Calculated properties

| Formula | Symmetry | Case | Method | Remark | Result |
|---|---|---|---|---|---|
| Ba4Ta2O9 | P63/m | interstitial Fe | r2SCAN | - | binding energy of one added Fe atom -3.30 eV; volume that one added Fe atom takes up 12.4 Å³; change of the cell's net moment with one Fe atom added 2 μB |
| CN3Zr4 | #166 | Fe interstitial | r2SCAN | - | binding energy of one added Fe atom -5.75 eV; volume that one added Fe atom takes up 15.1 Å³; change of the cell's net moment with one Fe atom added 0.00 μB |
| Ge4Ir | #152 | Fe interstitial | r2SCAN | - | binding energy of one added Fe atom -1.32 eV; volume that one added Fe atom takes up 10.0 Å³; change of the cell's net moment with one Fe atom added 2.4 μB |
| Hf2TiN3 | I4/mmm | interstitial Fe | r2SCAN | - | binding energy of one added Fe atom -4.84 eV; volume that one added Fe atom takes up 13.1 Å³; change of the cell's net moment with one Fe atom added 0.33 μB |
| BeGe2N4Zn | #82 | Fe interstitial | r2SCAN | with the framework broken | binding energy of one added Fe atom -5.36 eV |
| C3N2Ti8 | #12 | Fe interstitial | PBEsol | - | binding energy of one added Fe atom -2.88 eV; volume that one added Fe atom takes up 11.6 Å³; change of the cell's net moment with one Fe atom added 0.00 μB |
| Al3NO3 | #166 | Fe interstitial | r2SCAN | with the framework broken | binding energy of one added Fe atom -8.33 eV |
| Ti3AlC4 | Pm-3m | interstitial Fe | r2SCAN | with the framework broken | binding energy of one added Fe atom -1.95 eV |
| AlB2-type zirconium boride | - | Fe interstitial | r2SCAN | - | binding energy of one added Fe atom -7.90 eV; volume that one added Fe atom takes up 19.0 Å³; change of the cell's net moment with one Fe atom added 0.00 μB |
| Cu3Ni | #221 | Fe interstitial | r2SCAN | with the framework broken | binding energy of one added Fe atom -3.97 eV |
| MgHg2Se3 | Imm2 | interstitial Fe | r2SCAN+rVV10 | may include the filling of a band | binding energy of one added Fe atom -1.96 eV |
| N3YZr2 | #139 | Fe interstitial | LDA | - | binding energy of one added Fe atom -4.82 eV; volume that one added Fe atom takes up 14.4 Å³; change of the cell's net moment with one Fe atom added 0.00 μB |
| orthorhombic barium metasilicate | - | Fe interstitial | r2SCAN | - | binding energy of one added Fe atom -4.34 eV; volume that one added Fe atom takes up 22.4 Å³; change of the cell's net moment with one Fe atom added 2 μB |
| GaN3Ti4 | #194 | Fe interstitial | r2SCAN | with the framework broken | binding energy of one added Fe atom -2.14 eV |